Computed values

Within HSE06-D3(BJ) on r2SCAN+rVV10 geometries, one S atom on free-standing graphene with a V_6 pore whose 6 edge carbons are each capped by one F (remark: r2SCAN+rVV10 missed the one such barrier measured; the atom probably desorbs more easily than it passes; partly strain, at r2SCAN+rVV10's lattice constant) is found to have a barrier to pass through the sheet from where it lands of 2.29 eV.
An O atom (bonded to 2 Ga and 1 Zn; 3.15 Å from the defect) at interstitial H (charge -1; as H on metal; nearest metals Zn at 1.7 Å, Zn at 1.8 Å, Ga at 3.0 Å, Ga at 3.1 Å and Ga at 3.1 Å) in amorphous gallium-zinc oxide (1:1 Ga:Zn) was studied in HSE06 on r2SCAN geometries (remark: such values missed their lab check; a learned potential made the glass; usually not the lowest form at this charge), where its quadrupole coupling C_Q of ¹⁷O equals 5.01 MHz.
The band of the rock of CH3 bonded to N (mixed with the antisymmetric N-C stretch of CH3 bonded to N; bend of OH bonded to Si; the 2nd highest in wavenumber of 3 such; 10 modes per cell) at the reacting site after the step O-SiMe3* + Sn(NMe2)4 → O-Sn(NMe2)3* + SiMe3(NMe2) (earlier: SiMe3(NMe2) binds at O-H and loses NMe2 as HNMe2) on alpha-cristobalite SiO2 (101) surface carrying 4.9 × 10¹⁴ single silanols/cm² (1.6 nm² cell) was studied in rev-vdW-DF2 (remark: not checked against measurements; the product may have lower forms), where its infrared intensity (per cell, field normal to the surface) equals 40 km/mol.
An H atom (neighbours Ga at 1.66 Å (which has 4 O), Ga at 1.87 Å (4 O); nearest O at 2.24 and 2.35 Å) at interstitial H (charge -1; as H on metal; nearest metals Ga at 1.7 Å, Ga at 1.9 Å, Ga at 2.7 Å, Ga at 3.3 Å and Ga at 3.4 Å) in amorphous Ga-Zn oxide (Ga:Zn = 5:1) was studied in DFT (r2SCAN) (remark: such values missed their lab check, which had only other elements; a learned potential made the glass; usually not the lowest form at this charge), where its quadrupole coupling C_Q of ²H equals 0.048 MHz and its field-gradient asymmetry η equals 0.63.
Within DFT (r2SCAN), the point defect W(i) in tetragonal barium titanate (P4mm, No. 99) (remark: the perfect host is probably unstable at 0 K; the guest may have taken a host atom's site; this charge state isn't settled) is found to have a distance from the W atom to its nearest neighbour, O (charge 0) of 2.02 Å.
The point defect La(Si) in nickel monosilicide (Pnma, No. 62) (rich limits set by the pure elements or spontaneous vacancies, ignoring other compounds) was studied in optB86b-vdW on r2SCAN geometries (remark: not checked against measurements; may not be converged with the cell's size), where its solution energy (Ni-rich, La from bulk La) equals 1.33 eV and its solution energy (Si-rich, La from bulk La) equals 2.31 eV.
C on O's site next to La on Hf's site in HfO2 (Pca21) (charge 0, spin 1/2, on the O site with 4 Hf at a mean 2.18 Å, about C1 symmetry, nucleus: Hf with 6 O at 1.99 to 2.30 Å and 1 C at 2.17 Å, 2.17 Å from the atom with the most spin) was studied in hybrid DFT (HSE06) (remark: the electron may be partly the host's own; the isotropic part lacks core polarization), where its isotropic ¹⁷⁷Hf hyperfine coupling a equals 5.70 MHz and its axial ¹⁷⁷Hf hyperfine coupling b (A∥ = a + 2b) equals 2.43 MHz.
Within HSE06 + Boltzmann transport with a constant mean free path, Ti2Ni-type Mg2Pd (r2SCAN structure) (remark: the same calculation in r2SCAN missed its lab check) is found to have an apparent carrier density from the size of the mean Hall coefficient at 295 K of 8.24 ×10²² cm⁻³ and a Hall mobility at 295 K per nm of mean free path of 0.453 cm²/(V s).
A Zn atom (bonded to 4 O; 3.24 Å from the defect) at an O vacancy holding one H (charge -1; as H on metal; the missing O was bonded to 1 In and 3 Zn; nearest metals Zn at 1.7 Å, Zn at 1.9 Å, In at 2.1 Å, Zn at 2.6 Å and Zn at 2.9 Å) in amorphous indium-zinc oxide (1:5 In:Zn) was studied in HSE06 on r2SCAN geometries (remark: such values missed their lab check; a learned potential made the glass; it may ionize in a larger cell; metals trap two of the electrons, and in HSE06 such forms are almost never as stable as charge +1; the sign means little, as η is near 1), where its quadrupole coupling C_Q of ⁶⁷Zn equals -19.9 MHz.
Within HSE06 on r2SCAN geometries, an O atom (bonded to 1 In and 2 Ga at 1.85 to 2.10 Å) in amorphous In-Ga-Zn-O (In:Ga:Zn = 1:4:1) (defect-free, quenched sample 5) (remark: such values missed their lab check; a learned potential made the glass) is found to have a quadrupole coupling C_Q of ¹⁷O of 6.04 MHz.
An ordered monolayer of the carboxylic acid C8H8O2 (R-COOH → RCOO* + H*, R = benzyl, H* on a surface anion) on pristine (110) surface of rutile SnO2 (4.66 molecules per nm², 2 per cell) was studied in rev-vdW-DF2 (remark: not checked against measurements; sensitive to the slab's thickness; not every molecule is bonded to the surface; protons moved, so the layer isn't quite the equation's product), where its reaction energy per molecule (from the uncoated surface and the gas, negative if favourable) equals -2.13 eV and its reaction energy per area (from the uncoated surface and the gas, negative if favourable) equals -9.9 eV/nm².
Within TASK, Ga on As's site near the interface of HfO2 on GaAs(110) (1.1 Å into the GaAs from interface 1, the upper (110) face of GaAs against HfO2, at a site bonded to 3 Ga + 1 Hf) (remark: one site in one model; one charge is only metastable; the same calculation in HSE06 missed its lab check) is found to have a transition level above valence band of GaAs (+2/+1) of -0.52 eV and a transition level above valence band of GaAs (+1/0) of -0.39 eV.
Within PBEsol + Landauer transport, the CsCl-type RuAl Σ3 (111)[1-10] symmetric tilt boundary with W replacing Ru (6.49 solute atoms per nm²) (remark: the same calculation in r2SCAN missed its lab check on pure metals' clean boundaries; may not be converged) is found to have a specific resistance added to the clean boundary's of 0.85 fΩ m², a specific resistance of 2.35 fΩ m², a mean electron reflection probability of 76.5 % and a Landauer conductance per area of 0.3257 ×10¹⁵ S/m².
Within rev-vdW-DF2, the band of the antisymmetric Mo-C stretch of C bonded to three Mo and O (mixed with the skeletal bend at C bonded to three Mo and O; one mode per cell) at the reacting site after the step W(CO)6 → W(CO)5* + CO* on Mo(110) (clean) (1.1 nm² cell) (remark: such values missed their lab check in r2SCAN+rVV10; the product may have lower forms) is found to have a harmonic wavenumber of 308 cm-1.
The point defect Cd(Al) in YAG (YAG) (Ia-3d, No. 230) (on the 16a site with 6 O neighbours at a mean 1.92 Å) was studied in DFT (r2SCAN), where its distance from the Cd atom to its nearest neighbour, O (charge 0) equals 2.12 Å, its displacement of the Cd atom from the lattice site (charge 0) equals 0.00 Å, its distance from the Cd atom to its nearest neighbour, O (charge -1) equals 2.22 Å and its displacement of the Cd atom from the lattice site (charge -1) equals 0.00 Å.
Within rev-vdW-DF2, CO2_ads on iridium (100) (remark: this method missed its lab check) is found to have an adsorption energy (negative if bound) of -0.30 eV and a formation energy (against H2O(g), CH4(g) and H2(g)) of 1.68 eV.
The Au(Si)-In(Si) complex in silicon (charge 0, spin 1, about C3v symmetry, nucleus: Si with 4 Si at 2.35 to 2.36 Å, 5.93 Å from the atom with the most spin, mean of 6 alike) was studied in DD-PBE0 on HSE06 geometries (remark: the ground state is unsure), where its net spin on the atom (in its Voronoi cell) equals 0.029 electrons.
Within r2SCAN-D4//ωB97X-D3(BJ), the gas-phase dissociative ionization e⁻ + Ga(NH2)(NHtBu)2 → Ga(NHtBu)2 + NH2⁺ + 2 e⁻ (remark: not checked against measurements) is found to have a thermochemical threshold energy at 0 K of 14.58 eV.
The Si(C)-Si(C) complex in 4H-silicon carbide (P63mc, No. 186) (in its lowest form at each charge) was studied in hybrid DFT (HSE06) (remark: its two charges lie on unlike sites or axes; not checked against measurements), where its transition level above the valence band top at a hydrostatic volume change of -1.5% (+1/0) equals 1.238 eV, its transition level above the valence band top at a hydrostatic volume change of +1.5% (+1/0) equals 1.151 eV, its transition level above the valence band top at -2% biaxial strain in the (001) plane (+1/0) equals 1.513 eV, its transition level above the valence band top at +2% biaxial strain in the (001) plane (+1/0) equals 0.783 eV, its transition level above the valence band top at -1% strain under uniaxial stress along [100] in the most favourable orientation (+1/0) equals 1.325 eV and its transition level above the valence band top at +1% strain under uniaxial stress along [100] in the most favourable orientation (+1/0) equals 1.146 eV.
polar o-ZrO2 co-doped with cation-site La (3.12%) and anion-site Cl (1.56%) (stress-free, one quasi-random Zr31LaO63Cl cell, uniform polarization reversal with the polar and spacer layers swapping roles) was studied in DFT (r2SCAN) (remark: not checked against measurements; another path to the same state is lower), where its switching barrier equals 63.5 meV per formula unit.
The point defect S(i) in tungsten carbide (P-6m2, No. 187) (another low site, S takes a site of C and pushes that atom out, S next to 6 W and 9 C, host C displaced off the lattice sites, 0.05 Å from the nearest ideal C site) was studied in PBEsol on rescaled r2SCAN geometries (remark: not checked against measurements), where its relative energy (above r2SCAN's most stable site, which has S next to 6 W and 9 C, host C displaced off the lattice sites; without zero-point energy) equals 0.19 eV.
Within DFT (r2SCAN), polar orthorhombic (Pca21) ZrO2 (clamped to the polar phase's (011) plane at -3% biaxial strain, in its own lowest orientation) (remark: not checked against measurements) is found to have an energy relative to the polar Pca21 film of 0.0 meV per formula unit.
Within hybrid DFT (HSE06), the La(Hf)-P(Si) complex in hafnium silicate (I41/amd, No. 141) (charge -1, spin 1/2, about C1 symmetry, nucleus: O with 1 P at 1.61 Å and 2 Hf at 2.18 to 2.30 Å, 1.61 Å from the atom with the most spin) (remark: this charge is never the stable one) is found to have a principal ¹⁷O hyperfine value (smallest in size) of -28.9 MHz, a principal ¹⁷O hyperfine value (middle in size) of -29.2 MHz, a principal ¹⁷O hyperfine value (largest in size) of -49.2 MHz and a core-polarization part of the isotropic ¹⁷O hyperfine coupling of 4.51 MHz.
Within r2SCAN on HSE06 geometries, Hf on Al's site next to a vacancy of Al in α-Al2O3 (R-3c) (charge -1, spin 1/2, about C1 symmetry, nucleus: Al with 6 O at 1.85 to 1.94 Å, 1.89 Å from the atom with the most spin) is found to have a quadrupole coupling eQVzz/h of ²⁷Al of -3.24 MHz and a net spin on the atom (in its Voronoi cell) of -0.005 electrons.